Relaxed structures from a DFT study of C on N's site next to O on N's site in BN (F-43m)

They can include metastable forms, forms that only their symmetry keeps from distorting, and reference structures, such as a clean host or a free molecule. Many lattices were held, and may come from another functional. Learned potentials proposed many of the starting structures, and made any amorphous part.

A supercell with the defect (108 B, 1 C, 106 N and 1 O atoms, charge +1, net moment 1 μB), relaxed in r2SCAN:
216
Lattice="0 10.8294 0 -10.8294 0 0 0 0 10.8294" pbc="T T T"
B -7.221 0 0.001
B -3.614 0.002 0.002
B -0.009 0.008 0.008
B -9.026 1.803 0.002
B -5.415 1.803 0
B -1.808 1.808 0.002
B -7.22 3.6 0.007
B -3.61 3.609 0
B 0 3.61 0.001
B -9.019 5.405 0.009
B -5.412 5.407 0.003
B -1.806 5.416 0.001
B -7.214 7.214 0.008
B -3.611 7.22 0
B -0.005 7.221 0.014
B -9.03 9.027 0.013
B -5.416 9.024 0
B -1.814 9.032 0.007
N -9.93 0.901 0.903
N -6.318 0.901 0.902
N -2.709 0.903 0.903
N -8.123 2.701 0.907
N -4.512 2.707 0.902
N -0.903 2.708 0.903
N -9.929 4.511 0.905
N -6.316 4.509 0.905
N -2.707 4.513 0.902
N -8.122 6.316 0.905
N -4.51 6.318 0.904
N -0.906 6.32 0.905
N -9.931 8.125 0.908
N -6.317 8.123 0.905
N -2.707 8.124 0.902
N -8.125 9.929 0.904
N -4.513 9.927 0.902
N -0.905 9.929 0.904
B -9.027 0.002 1.806
B -5.416 0 1.804
B -1.809 0.002 1.807
B -7.22 1.804 1.806
B -3.611 1.805 1.805
B -0.003 1.806 1.806
B -9.024 3.608 1.807
B -5.414 3.608 1.805
B -1.806 3.609 1.804
B -7.217 5.413 1.807
B -3.609 5.412 1.805
B -0.001 5.414 1.806
B -9.024 7.219 1.808
B -5.413 7.219 1.806
B -1.807 7.219 1.807
B -7.22 9.026 1.806
B -3.612 9.025 1.805
B -0.003 9.027 1.809
N -8.123 0.903 2.707
N -4.512 0.902 2.707
N -0.903 0.903 2.709
N -9.928 2.707 2.709
N -6.317 2.706 2.707
N -2.707 2.707 2.708
N -8.123 4.512 2.709
N -4.511 4.512 2.707
N -0.903 4.512 2.708
N -9.928 6.318 2.708
N -6.317 6.317 2.708
N -2.707 6.318 2.707
N -8.123 8.123 2.707
N -4.511 8.123 2.707
N -0.904 8.123 2.708
N -9.929 9.929 2.708
N -6.317 9.928 2.706
N -2.708 9.927 2.708
B -7.218 0.004 3.605
B -3.611 0 3.609
B -0.001 0 3.609
B -9.025 1.805 3.607
B -5.414 1.806 3.608
B -1.807 1.803 3.609
B -7.218 3.611 3.608
B -3.611 3.608 3.608
B -0.003 3.607 3.607
B -9.023 5.416 3.608
B -5.413 5.414 3.608
B -1.809 5.41 3.606
B -7.218 7.222 3.607
B -3.61 7.218 3.608
B -0.001 7.22 3.606
B -9.024 9.028 3.605
B -5.414 9.026 3.607
B -1.806 9.024 3.61
N -9.927 0.903 4.513
N -6.316 0.903 4.51
N -2.706 0.901 4.513
N -8.122 2.707 4.512
N -4.511 2.707 4.512
N -0.902 2.707 4.514
N -9.927 4.515 4.515
N -6.317 4.512 4.51
N -2.707 4.511 4.512
N -8.124 6.321 4.514
N -4.509 6.317 4.508
N -0.903 6.317 4.512
N -9.929 8.124 4.509
N -6.317 8.125 4.509
N -2.706 8.122 4.513
N -8.122 9.934 4.506
N -4.511 9.927 4.512
N -0.901 9.926 4.515
B -9.018 0.009 5.405
B -5.411 0.003 5.411
B -1.805 -0.001 5.415
B -7.216 1.806 5.412
B -3.61 1.804 5.413
B -0.002 1.803 5.413
B -9.028 3.6 5.406
B -5.414 3.61 5.413
B -1.81 3.605 5.411
B -7.214 5.418 5.41
B -3.613 5.413 5.412
B -0.012 5.402 5.401
B -9.023 7.228 5.403
B -5.411 7.218 5.408
B -1.814 7.215 5.408
B -10.828 9.024 5.407
B -7.214 9.037 5.399
B -3.611 9.024 5.414
N -8.121 0.903 6.316
N -4.51 0.902 6.316
N -0.9 0.901 6.319
N -9.926 2.709 6.318
N -6.316 2.705 6.316
N -2.706 2.707 6.317
N -8.119 4.512 6.316
N -4.512 4.511 6.316
N -0.901 4.513 6.317
N -9.926 6.33 6.325
N -6.308 6.322 6.302
N -2.708 6.316 6.317
N -8.127 8.143 6.303
N -4.512 8.123 6.316
N -0.898 8.12 6.322
N -9.926 9.925 6.32
N -6.316 9.93 6.314
N -2.705 9.925 6.319
B -7.211 0.006 7.213
B -3.61 0.001 7.219
B 0.001 0.008 7.221
B -9.021 1.806 7.22
B -5.412 1.804 7.218
B -1.807 1.805 7.219
B -7.213 3.603 7.222
B -3.611 3.609 7.218
B -0.008 3.6 7.215
B -9.047 5.371 7.188
B -5.419 5.414 7.219
B -1.814 5.41 7.215
B -7.22 7.22 7.193
B -3.616 7.219 7.219
B -0.045 7.182 7.18
B -5.411 9.027 7.215
B -1.814 9.024 7.222
B -8.978 9.073 7.169
N -9.928 0.903 8.122
N -6.318 0.9 8.121
N -2.706 0.902 8.122
N -8.121 2.705 8.123
N -4.508 2.703 8.122
N -0.902 2.708 8.122
N -9.923 4.513 8.127
N -6.306 4.496 8.124
N -2.706 4.514 8.121
N -4.515 6.317 8.122
N -0.896 6.325 8.121
O -9.955 8.148 8.121
N -6.309 8.133 8.126
N -2.709 8.123 8.122
N -8.13 9.92 8.119
N -4.511 9.929 8.122
N -0.902 9.926 8.125
C -8.097 6.356 8.155
B -9.028 0.005 9.023
B -5.414 0 9.024
B -1.814 0.009 9.03
B -7.218 1.802 9.026
B -3.61 1.805 9.025
B -0.001 1.807 9.027
B -9.02 3.602 9.032
B -5.41 3.602 9.023
B -1.806 3.611 9.025
B -10.827 5.414 9.028
B -7.223 5.379 9.025
B -3.613 5.415 9.024
B -5.419 7.217 9.024
B -1.814 7.224 9.024
B -7.216 9.018 9.024
B -3.614 9.027 9.025
B -8.989 7.172 9.092
B -0.048 9.072 9.065
N -8.126 0.898 9.925
N -4.513 0.902 9.927
N -0.905 0.904 9.928
N -9.929 2.705 9.928
N -6.317 2.702 9.928
N -2.707 2.708 9.927
N -8.121 4.494 9.944
N -4.511 4.511 9.927
N -0.901 4.516 9.925
N -9.941 6.326 9.941
N -6.309 6.321 9.938
N -2.705 6.32 9.925
N -8.129 8.134 9.941
N -4.512 8.124 9.928
N -0.901 8.128 9.923
N -9.933 9.923 9.923
N -6.32 9.926 9.926
N -2.709 9.929 9.928

A supercell with the defect (48 B, 1 C, 46 N and 1 O atoms, charge +1, net moment 1 μB), relaxed in r2SCAN:
96
Lattice="7.2196 -3.6098 3.6098 7.2196 -1.8049 -5.4147 0 9.0245 -1.8049" pbc="T T T"
N 8.119 4.513 -6.313
N 6.316 6.318 -6.316
B 7.216 1.802 -5.42
B 9.027 3.618 -5.416
B 7.227 5.427 -5.426
B 5.418 7.229 -5.419
N 8.121 -0.901 -4.515
N 6.315 0.896 -4.527
N 9.926 0.905 -4.512
N 8.126 2.707 -4.516
N 11.731 2.71 -4.507
N 6.304 4.509 -4.505
N 9.925 4.512 -4.51
N 4.515 6.313 -4.506
N 8.119 6.315 -4.512
B 10.826 -3.602 -3.607
B 9.021 -1.799 -3.617
B 7.218 0.007 -3.612
B 10.826 0 -3.614
B 5.415 1.811 -3.639
B 9.028 1.801 -3.605
B 12.633 1.806 -3.61
B 7.26 3.625 -3.641
B 10.831 3.61 -3.604
B 9.029 5.42 -3.616
B 5.45 5.457 -3.647
B 3.612 7.228 -3.606
N 11.729 -2.709 -2.71
N 6.318 -0.899 -2.707
N 9.923 -0.907 -2.714
N 13.534 -0.902 -2.707
N 4.503 0.896 -2.701
N 8.137 0.894 -2.705
N 11.731 0.903 -2.71
N 2.714 2.713 -2.71
C 6.282 2.686 -2.676
N 9.93 2.706 -2.703
O 4.488 4.538 -2.708
N 8.121 4.505 -2.701
N 2.714 6.316 -2.698
N 6.31 6.309 -2.708
B 12.637 -3.611 -1.808
B 7.22 -1.798 -1.81
B 10.819 -1.809 -1.821
B 5.418 0.008 -1.807
B 9.021 -0.008 -1.815
B 12.626 -0.001 -1.816
B 3.615 1.802 -1.805
B 7.254 1.81 -1.802
B 10.831 1.802 -1.809
B 1.8 3.611 -1.806
B 9.031 3.605 -1.798
B 7.218 5.408 -1.802
B 3.568 5.461 -1.764
B 1.801 7.23 -1.802
B 5.459 3.567 -1.736
N 11.732 -4.512 -0.901
N 9.924 -2.711 -0.904
N 4.512 -0.902 -0.9
N 8.121 -0.906 -0.903
N 11.712 -0.9 -0.916
N 2.706 0.904 -0.903
N 6.313 0.896 -0.891
N 9.933 0.899 -0.897
N 0.906 2.709 -0.907
N 4.499 2.713 -0.886
N 8.143 2.704 -0.882
N 2.713 4.517 -0.907
N 6.31 4.523 -0.889
N 9.93 4.51 -0.898
N 4.509 6.314 -0.905
B 10.829 -3.611 -0.003
B 5.412 -1.798 0
B 9.017 -1.813 -0.005
B 0.001 0.005 -0.001
B 3.61 0.005 -0.002
B 7.221 -0.002 0.002
B 10.783 -0.046 -0.048
B 1.803 1.808 -0.001
B 5.418 1.8 0.006
B 9.025 1.804 0.009
B 3.608 3.612 0.013
B 7.226 3.605 0.008
B 5.415 5.416 0.013
N 8.122 -2.71 0.9
N 2.704 -0.902 0.903
N 6.315 -0.906 0.902
N 4.51 0.901 0.904
N 8.123 0.901 0.905
N 6.318 2.707 0.905
N 8.123 4.513 0.905
B 9.026 -3.609 1.805
B 7.22 -1.806 1.805
B 5.412 0 1.803
B 7.215 1.804 1.805
N 6.316 -2.707 2.706

A supercell with the defect (48 B, 1 C, 46 N and 1 O atoms, charge +1, net moment 1 μB), relaxed in HSE06:
96
Lattice="7.2196 -3.6098 3.6098 7.2196 -1.8049 -5.4147 0 9.0245 -1.8049" pbc="T T T"
N 8.12 4.514 -6.314
N 6.317 6.319 -6.317
B 7.214 1.801 -5.422
B 9.028 3.619 -5.419
B 7.227 5.429 -5.428
B 5.419 7.228 -5.418
N 8.121 -0.901 -4.515
N 6.315 0.895 -4.529
N 9.925 0.905 -4.511
N 8.123 2.707 -4.515
N 11.731 2.71 -4.507
N 6.305 4.507 -4.504
N 9.925 4.512 -4.511
N 4.516 6.312 -4.506
N 8.119 6.316 -4.513
B 5.41 1.804 -3.65
B 7.273 3.646 -3.663
B 10.825 -3.602 -3.607
B 9.021 -1.799 -3.617
B 7.219 0.006 -3.612
B 10.826 0 -3.614
B 9.027 1.8 -3.602
B 12.633 1.806 -3.61
B 10.83 3.609 -3.604
B 9.029 5.421 -3.617
B 5.449 5.456 -3.644
B 3.612 7.228 -3.606
N 11.73 -2.709 -2.711
N 6.319 -0.9 -2.708
N 9.924 -0.907 -2.714
N 13.534 -0.902 -2.708
N 4.508 0.899 -2.703
N 8.138 0.892 -2.704
N 11.732 0.903 -2.71
N 2.715 2.713 -2.71
C 6.271 2.672 -2.658
N 9.93 2.705 -2.702
O 4.491 4.537 -2.705
N 8.117 4.502 -2.701
N 2.714 6.316 -2.699
N 6.31 6.31 -2.708
B 12.636 -3.612 -1.809
B 7.22 -1.798 -1.81
B 10.818 -1.81 -1.822
B 5.418 0.007 -1.805
B 9.022 -0.009 -1.814
B 12.624 -0.003 -1.818
B 3.614 1.802 -1.805
B 7.256 1.802 -1.794
B 10.831 1.801 -1.809
B 1.799 3.611 -1.807
B 9.03 3.602 -1.796
B 7.216 5.411 -1.801
B 3.569 5.461 -1.765
B 1.801 7.23 -1.802
B 5.449 3.583 -1.734
N 11.732 -4.513 -0.901
N 9.924 -2.712 -0.904
N 4.513 -0.901 -0.901
N 8.122 -0.907 -0.903
N 11.714 -0.9 -0.918
N 2.708 0.905 -0.904
N 6.316 0.895 -0.891
N 9.934 0.899 -0.896
N 0.906 2.709 -0.907
N 4.499 2.714 -0.887
N 8.144 2.704 -0.882
N 2.713 4.517 -0.907
N 6.309 4.526 -0.888
N 9.931 4.511 -0.899
N 4.51 6.315 -0.905
B 10.829 -3.612 -0.003
B 5.411 -1.797 0
B 9.018 -1.812 -0.005
B 0.001 0.005 -0.002
B 3.609 0.005 -0.002
B 7.22 -0.003 0.003
B 10.784 -0.046 -0.047
B 1.803 1.807 -0.001
B 5.418 1.8 0.007
B 9.025 1.803 0.011
B 3.606 3.613 0.015
B 7.226 3.605 0.008
B 5.414 5.418 0.014
N 8.122 -2.71 0.9
N 2.705 -0.901 0.902
N 6.315 -0.906 0.903
N 4.511 0.902 0.903
N 8.123 0.901 0.906
N 6.319 2.707 0.904
N 8.124 4.514 0.904
B 9.025 -3.609 1.805
B 7.219 -1.806 1.805
B 5.411 -0.001 1.803
B 7.215 1.804 1.805
N 6.316 -2.707 2.706

A supercell with the defect (48 B, 1 C, 46 N and 1 O atoms, charge +1, net moment 1 μB), relaxed in PBEsol:
96
Lattice="7.2196 -3.6098 3.6098 7.2196 -1.8049 -5.4147 0 9.0245 -1.8049" pbc="T T T"
N 8.118 4.512 -6.313
N 6.315 6.318 -6.317
B 7.217 1.803 -5.417
B 9.027 3.616 -5.416
B 7.225 5.424 -5.423
B 5.418 7.229 -5.418
N 8.12 -0.901 -4.515
N 6.314 0.895 -4.526
N 9.925 0.904 -4.512
N 8.128 2.707 -4.518
N 11.731 2.71 -4.508
N 6.304 4.509 -4.507
N 9.925 4.512 -4.511
N 4.514 6.313 -4.507
N 8.118 6.315 -4.512
B 10.827 -3.602 -3.607
B 9.021 -1.799 -3.616
B 7.218 0.008 -3.612
B 10.826 0 -3.613
B 5.415 1.809 -3.633
B 9.028 1.802 -3.606
B 12.634 1.806 -3.61
B 7.254 3.616 -3.629
B 10.831 3.61 -3.605
B 9.028 5.419 -3.614
B 5.449 5.453 -3.646
B 3.612 7.229 -3.607
N 11.73 -2.709 -2.71
N 6.317 -0.899 -2.707
N 9.923 -0.907 -2.714
N 13.534 -0.902 -2.706
N 4.501 0.894 -2.702
N 8.135 0.895 -2.705
N 11.73 0.903 -2.71
N 2.714 2.713 -2.709
C 6.288 2.695 -2.688
N 9.929 2.707 -2.703
O 4.488 4.536 -2.708
N 8.125 4.509 -2.703
N 2.713 6.316 -2.699
N 6.31 6.309 -2.708
B 12.637 -3.61 -1.807
B 7.219 -1.799 -1.81
B 10.819 -1.808 -1.819
B 5.418 0.009 -1.808
B 9.022 -0.007 -1.813
B 12.628 -0.001 -1.813
B 3.616 1.801 -1.805
B 7.252 1.81 -1.803
B 10.831 1.803 -1.81
B 1.8 3.611 -1.806
B 9.03 3.607 -1.8
B 7.22 5.408 -1.803
B 3.57 5.459 -1.766
B 1.801 7.229 -1.802
B 5.457 3.567 -1.743
N 11.732 -4.512 -0.901
N 9.924 -2.71 -0.904
N 4.512 -0.902 -0.9
N 8.121 -0.905 -0.903
N 11.711 -0.9 -0.916
N 2.705 0.904 -0.902
N 6.313 0.897 -0.893
N 9.932 0.9 -0.897
N 0.905 2.709 -0.907
N 4.498 2.712 -0.887
N 8.141 2.704 -0.884
N 2.714 4.516 -0.908
N 6.31 4.523 -0.89
N 9.929 4.51 -0.897
N 4.511 6.314 -0.905
B 10.829 -3.61 -0.002
B 5.413 -1.798 -0.001
B 9.019 -1.812 -0.004
B 0.001 0.005 -0.001
B 3.611 0.005 -0.002
B 7.222 -0.001 0.002
B 10.788 -0.043 -0.044
B 1.804 1.807 0
B 5.418 1.801 0.004
B 9.025 1.805 0.009
B 3.608 3.611 0.013
B 7.224 3.605 0.005
B 5.416 5.416 0.012
N 8.122 -2.709 0.901
N 2.704 -0.903 0.904
N 6.315 -0.905 0.902
N 4.51 0.901 0.904
N 8.122 0.902 0.905
N 6.318 2.707 0.905
N 8.122 4.513 0.905
B 9.026 -3.609 1.805
B 7.221 -1.806 1.806
B 5.413 0 1.804
B 7.215 1.805 1.805
N 6.316 -2.707 2.706

A supercell with the defect (48 B, 1 C, 46 N and 1 O atoms, charge +1, net moment 1 μB), relaxed in RPBE:
96
Lattice="7.2196 -3.6098 3.6098 7.2196 -1.8049 -5.4147 0 9.0245 -1.8049" pbc="T T T"
N 8.118 4.512 -6.313
N 6.315 6.318 -6.317
B 7.217 1.803 -5.417
B 9.027 3.617 -5.415
B 7.226 5.424 -5.423
B 5.418 7.229 -5.418
N 8.12 -0.901 -4.515
N 6.314 0.895 -4.526
N 9.925 0.904 -4.512
N 8.128 2.707 -4.518
N 11.731 2.71 -4.508
N 6.304 4.509 -4.507
N 9.925 4.512 -4.51
N 4.514 6.314 -4.507
N 8.118 6.315 -4.512
B 10.827 -3.602 -3.607
B 9.021 -1.799 -3.616
B 7.218 0.008 -3.612
B 10.826 0 -3.613
B 5.416 1.81 -3.633
B 9.028 1.802 -3.606
B 12.634 1.806 -3.61
B 7.253 3.615 -3.629
B 10.831 3.61 -3.605
B 9.028 5.419 -3.614
B 5.45 5.454 -3.647
B 3.612 7.229 -3.607
N 11.73 -2.709 -2.71
N 6.318 -0.899 -2.707
N 9.923 -0.907 -2.713
N 13.534 -0.902 -2.706
N 4.501 0.895 -2.702
N 8.135 0.895 -2.706
N 11.73 0.903 -2.71
N 2.713 2.713 -2.709
C 6.288 2.694 -2.687
N 9.929 2.706 -2.703
O 4.488 4.536 -2.708
N 8.124 4.508 -2.702
N 2.713 6.316 -2.699
N 6.31 6.309 -2.708
B 12.637 -3.61 -1.807
B 7.219 -1.799 -1.81
B 10.819 -1.808 -1.819
B 5.418 0.009 -1.808
B 9.021 -0.007 -1.814
B 12.628 -0.001 -1.814
B 3.616 1.801 -1.805
B 7.252 1.811 -1.804
B 10.831 1.803 -1.81
B 1.8 3.611 -1.806
B 9.03 3.607 -1.8
B 7.22 5.408 -1.803
B 3.569 5.46 -1.765
B 1.801 7.229 -1.802
B 5.459 3.565 -1.742
N 11.732 -4.512 -0.901
N 9.924 -2.71 -0.904
N 4.512 -0.902 -0.9
N 8.121 -0.905 -0.903
N 11.712 -0.9 -0.916
N 2.706 0.904 -0.902
N 6.313 0.897 -0.893
N 9.931 0.9 -0.897
N 0.905 2.709 -0.907
N 4.498 2.712 -0.887
N 8.141 2.704 -0.884
N 2.713 4.516 -0.908
N 6.31 4.523 -0.89
N 9.929 4.51 -0.898
N 4.51 6.314 -0.905
B 10.829 -3.61 -0.002
B 5.413 -1.798 -0.001
B 9.019 -1.812 -0.004
B 0.001 0.005 -0.001
B 3.611 0.005 -0.002
B 7.222 -0.001 0.001
B 10.786 -0.045 -0.046
B 1.804 1.807 0
B 5.418 1.801 0.004
B 9.025 1.805 0.009
B 3.608 3.611 0.013
B 7.225 3.605 0.006
B 5.416 5.416 0.012
N 8.122 -2.709 0.901
N 2.704 -0.902 0.904
N 6.315 -0.905 0.902
N 4.51 0.901 0.904
N 8.122 0.902 0.905
N 6.318 2.707 0.905
N 8.122 4.513 0.905
B 9.026 -3.609 1.805
B 7.221 -1.806 1.806
B 5.413 0 1.804
B 7.215 1.804 1.805
N 6.316 -2.707 2.706
